transition-state theory on rev-vdW-DF2//r2SCAN+rVV10 run on bare Ru(0001), reaction C3H8ClSi* → CH2* + C2H6ClSi* at a full inhibitor layer of chlorotrimethylsilane (bound by SiMe3Cl → SiC3H8Cl* + ½ H2; 2.5 per nm²), 1.57 nm² cell (remark: r2SCAN+rVV10 missed its lab check on layers' densities and losses; some of the layer's molecules broke further as it was packed; with estimated vibrations) finished: Arrhenius activation energy of the forward reaction at 250 °C = 0.00 eV, base-10 logarithm of the forward rate constant in s⁻¹ at 250 °C = 12.3, log₁₀ of the forward reaction rate per surface site (s⁻¹) at 250 °C, back reaction ignored = 12.2
optB88-vdW//r2SCAN+rVV10 run on low-cristobalite SiO₂(101) carrying 4.9 Si-H moieties per nm², (cyclopentadienyl)tris(dimethylamido)hafnium adsorbed, lateral cell area: 1.63 nm² (remark: not checked against measurements) finished: molecular adsorption energy, E(surface + molecule) − E(surface) − E(molecule) = -0.84 eV
transition-state theory on rev-vdW-DF2//r2SCAN+rVV10 run on clean (111) surface of copper, reaction [C4H9S]* + AlEt3 → Et* + [C4H9S]AlEt2 (AlEt3 = triethylaluminium) at a full inhibitor layer of butanethiol (bound by BuSH → C4H9S* + ½ H2; 6.1 per nm²), A = 1.48 nm², P = 10 Pa (remark: not checked against measurements; a surface atom is drawn up, over an unknown barrier; with estimated vibrations) finished: Ea,des of the gaseous product at 250 °C (Arrhenius) = 0.67 eV, lg(k_des/s⁻¹) for gaseous product desorption, T = 250 °C = 12.0
r2SCAN+rVV10 run on pristine TiN(100), reaction Y(MeCp)3 → C18H20Y* + H* (by C-H scission, on the surface's metal atoms; Y(MeCp)3 = tris(methylcyclopentadienyl)yttrium) at a full inhibitor layer of aniline (bound by aniline → C6H6N* + ½ H2; 4.5 per nm²), lateral cell area: 1.78 nm² (remark: not checked against measurements; a higher saddle may lie on the way; from a constrained structure, not a true saddle) finished: energy of the transition state with respect to the separated reactants = 2.71 eV, activation energy from the adsorbed state = 3.26 eV, change in transition-state energy on inhibition, inhibited minus uninhibited, most favourable site on each surface = 2.77 eV
r2SCAN+rVV10 run on clean (110) surface of tungsten, reaction [C4H9S]* + HfCp2Cl2 → Cl* + [C4H9S]Hf(C5H5)2Cl (HfCp2Cl2 = dichlorobis(cyclopentadienyl)hafnium) at a full inhibitor layer of butanethiol (bound by BuSH → C4H9S* + ½ H2; 6.1 per nm²), lateral cell area: 1.48 nm² (remark: not checked against measurements; an inhibitor lifts off the surface, over an unknown barrier; from a constrained structure, not a true saddle) finished: energy of the transition state with respect to the separated reactants = 5.67 eV, activation energy from the adsorbed state = 6.06 eV
ωB97M-V//r2SCAN+rVV10 run on a-HfO₂ (6.7 OH/nm²), reaction O-H* + Hf(NMe2)4 → O-Hf(NMe2)3* + HNMe2 (Hf(NMe2)4 = tetrakis(dimethylamido)hafnium) at a full inhibitor layer of butyl(dimethylamino)dimethylsilane (bound by SiMe2(nBu)(NMe2) + H* → SiC6H15* + C2H7N; 2.5 per nm²), lateral cell area: 1.19 nm² (remark: not checked against measurements; a surface atom is drawn up, over an unknown barrier; an unconfirmed saddle; one patch of a glass that a learned potential made) finished: energy of the transition state with respect to the separated reactants = 1.81 eV, activation energy from the adsorbed state = 2.65 eV, change in transition-state energy on inhibition, inhibited minus uninhibited, most favourable site on each surface = 3.94 eV
transition-state theory on rev-vdW-DF2//r2SCAN+rVV10 run on clean (110) surface of molybdenum, reaction MoF6 → MoF4* + F* + F* at a full inhibitor layer of 3-hexyne (bound by hexyne → C6H9* + ½ H2; 3.3 per nm²), A = 1.54 nm², P = 10 Pa (remark: not checked against measurements; from a constrained structure, not a true saddle; other bonds change too; the adsorbed precursor is ionized, so this holds only at about one per cell; the inhibitors move aside, over an unknown barrier; the product can fall back, so it assumes a further step that takes 1 s; the top is only an upper limit; the top may be a constrained point on the way into the layer; with estimated vibrations) finished: log10 of the site-normalized net reaction rate in s⁻¹ at 250 °C, with competing channels neglected = -6.8, log10 of the site-normalized net reaction rate in s⁻¹ at 400 °C, with competing channels neglected = -8.0, log10 of the site-normalized net reaction rate in s⁻¹ at 550 °C, with competing channels neglected = -8.7
transition-state theory on optB88-vdW//r2SCAN+rVV10 run on disordered RuO₂ layer on Ru(0001), with 3.8 OH per nm² (a model of ruthenium's native oxide), reaction [C2H3O2]* + Ru(EtCp)2 → EtCp* + [C2H3O2]Ru(EtCp) (Ru(EtCp)2 = bis(ethylcyclopentadienyl)ruthenium) at a full inhibitor layer of acetic acid (bound by AcOH + OH* → C2H3O2* + H2O; 3.8 per nm²), A = 1.57 nm², P = 10 Pa (remark: not checked against measurements; its electronic state is in doubt; no saddle was found; one patch of a glass that a learned potential made; the products lie above the transition state; with estimated vibrations) finished: log10 of the site-normalized net reaction rate in s⁻¹ at 150 °C, with competing channels neglected = -26.8, log10 of the site-normalized net reaction rate in s⁻¹ at 250 °C, with competing channels neglected = -20.4, log10 of the site-normalized net reaction rate in s⁻¹ at 350 °C, with competing channels neglected = -16.6
transition-state theory on HSE06-D3(BJ)//r2SCAN+rVV10 run on amorphous WO₃ slab with a surface OH density of 4.1 per nm², modeling the native oxide on tungsten, reaction O-H* + Ru(chd)(CO)3 → O-Ru(CO)3(chd·H)* (Ru(chd)(CO)3 = tricarbonyl(1,3-cyclohexadiene)ruthenium), A = 1.46 nm², P = 10 Pa (remark: r2SCAN+rVV10 missed its lab check on sticking probabilities; a higher saddle may lie on the way; one patch of a glass that a learned potential made) finished: Arrhenius activation energy of the reaction from the adsorbed state at 250 °C = 0.75 eV, log10 of the surface reaction rate constant relative to the adsorbed state, k in s⁻¹, T = 250 °C = 4.7, decadic logarithm of the reverse reaction rate constant, k in s⁻¹, at 250 °C = 5.7, log₁₀ of the forward reaction rate per surface site (s⁻¹) at 250 °C, back reaction ignored = -1.0
HSE06-D3(BJ)//r2SCAN+rVV10 run on Si(100)(2×1) saturated with one NH₂/H pair per dimer (all NH₂ on one side of the row), MoO2Cl2 adsorbed on a full inhibitor layer of butanethiol (bound by BuSH + NH2* → C4H9S* + NH3; 3.4 per nm²), lateral cell area: 1.18 nm² (remark: not checked against measurements) finished: molecular adsorption energy, E(surface + molecule) − E(surface) − E(molecule) = -0.51 eV
optB88-vdW//r2SCAN+rVV10 run on β-Si3N4(0001) with 6.0 Cl and 6.0 NH per nm², reaction HfCl4 → HfCl4 (which only trades Cl with the surface, and is left with no bond to it), 1.50 nm² cell (remark: not checked against measurements; a product has no bond to the surface, and might desorb) finished: reaction energy from the separated reactants to the adsorbed products = -0.42 eV
transition-state theory on rev-vdW-DF2//r2SCAN+rVV10 run on distorted cubic TaN(100), bare, reaction RuCpEt(CO)2 → RuC9H10O2* (in which its C bonds to the surface's N; RuCpEt(CO)2 = dicarbonyl(cyclopentadienyl)(ethyl)ruthenium), A = 1.54 nm², P = 10 Pa (remark: this method missed its lab check on sticking probabilities; a structure isn't fully relaxed; its electronic state is in doubt; the ideal slab's distortion is peculiar to this cell; the product can fall back, so it assumes a further step that takes 1 s; with estimated vibrations) finished: log10 of the site-normalized net reaction rate in s⁻¹ at 150 °C, with competing channels neglected = -1.8, log10 of the site-normalized net reaction rate in s⁻¹ at 250 °C, with competing channels neglected = -1.5, log10 of the site-normalized net reaction rate in s⁻¹ at 350 °C, with competing channels neglected = -1.2, log10 of the site-normalized net reaction rate in s⁻¹ at 450 °C, with competing channels neglected = -1.0
transition-state theory on rev-vdW-DF2//r2SCAN+rVV10 run on a-Ta₂O₅ (4.7 OH/nm²), reaction C2H5O* + H2O → EtOH + OH* at a full inhibitor layer of ethanol (bound by EtOH + OH* → C2H5O* + H2O; 4.7 per nm²), A = 1.27 nm², P = 10 Pa (remark: r2SCAN+rVV10 missed its lab check on layers' densities and losses; one patch of a glass that a learned potential made; the slab has a lower form) finished: Arrhenius activation energy of the reaction from the adsorbed state at 250 °C = 0.53 eV, log10 of the surface reaction rate constant relative to the adsorbed state, k in s⁻¹, T = 250 °C = 7.5, decadic logarithm of the reverse reaction rate constant, k in s⁻¹, at 250 °C = 11.8, lg of the reactive collision probability at the surface at 250 °C = -4.2
r2SCAN+rVV10 run on a-Al₂O₃ (7.2 OH/nm²), reaction O-H* + MoCl5 → O-MoCl4* + HCl at a full inhibitor layer of FC6H4NH2 (bound by FC6H4NH2 + OH* → C6H5NF* + H2O; 3.6 per nm²), less one molecule per cell,, lateral cell area: 1.11 nm² (remark: one patch of a glass that a learned potential made; the slab has a lower form) finished: partial charge of the reacting O atom at the transition state from Bader analysis = -1.24 e, partial charge of the reacting H atom at the transition state from Bader analysis = 0.47 e, partial charge of the reacting Mo atom at the transition state from Bader analysis = 2.13 e, partial charge of the reacting Cl atom at the transition state from Bader analysis = -0.54 e
transition-state theory on optB88-vdW//r2SCAN+rVV10 (no better than guessing on published processes) run on Si(110)–H (1 H per top Si) versus amorphous SiO₂ with 4.1 OH per square nanometre, initial uptake of MoOCl4 with no inhibitor, p_precursor = 10 Pa (remark: r2SCAN+rVV10 missed its lab check on sticking probabilities; first steps on ideal surfaces, not a film's selectivity; one patch of a glass that a learned potential made; the limits are for a further step that takes 1 s or no time; the slab has a lower form; this approach missed its lab check on selectivity; uptake on H-terminated Si(110) may be too low) finished: lower limit of the log₁₀ uptake-rate ratio, H-terminated Si(110) to SiO₂, at 250 °C = -8.7, lower limit of the log₁₀ uptake-rate ratio, H-terminated Si(110) to SiO₂, at 400 °C = -6.0, lower limit of the log₁₀ uptake-rate ratio, H-terminated Si(110) to SiO₂, at 550 °C = -4.3, maximum estimated log10 of the H-terminated Si(110) to SiO₂ uptake-rate ratio at 250 °C = -5.5, maximum estimated log10 of the H-terminated Si(110) to SiO₂ uptake-rate ratio at 400 °C = -3.6, maximum estimated log10 of the H-terminated Si(110) to SiO₂ uptake-rate ratio at 550 °C = -2.3